ωB97X-D3(BJ) predicts that the gas-phase protonolysis TS for IrF₆ + CH₃CH₂OH → Ir(CH₃CH₂O)F₅ + HF (quartet state) has a distance between the Ir and F atoms of the bond being broken of 2.48 Å, an Ir-F Mayer bond order (breaking bond) of 0.19, a distance between the H and O atoms of the bond being broken of 1.76 Å, a H-O Mayer bond order (breaking bond) of 0.05, an Ir···O separation in the nascent bond of 2.64 Å and a Mayer bond order of the forming Ir-O bond of 0.13.

ωB97X-D3(BJ) gives IrF₆ + Al(N(CH₃)₂)3 → Ir(N(CH₃)₂)F₅ + Al(N(CH₃)₂)2F (ligand exchange, gas phase) an internuclear separation of the reacting Ir–F bond in the first reactant of 1.83 Å, a first-reactant Mayer bond order for the Ir–F bond that undergoes reaction of 0.96, an Ir Hirshfeld charge (first reactant) of 0.87 e, an Al–N interatomic distance for the bond undergoing reaction in the second reactant of 1.78 Å, a Mayer bond order in reactant 2 of the Al–N bond involved in the reaction of 1.11 and a Hirshfeld charge on Al in the second reactant of 0.58 e.